Computed values

DFT-PBEsol predicts that Si diffusion along the Σ5 (210)[001] symmetric tilt grain boundary in bcc Mo (remark: the same calculation in r2SCAN missed its lab check) has an energy of the substitutional Si above the most stable state of Si there of 0.00 eV, an energy of the pair of substitutional Si and a vacancy on Mo sites above the most stable state of Si there of 1.16 eV and an energy of the Si interstitial or interstitialcy above the most stable state of Si there of 1.65 eV.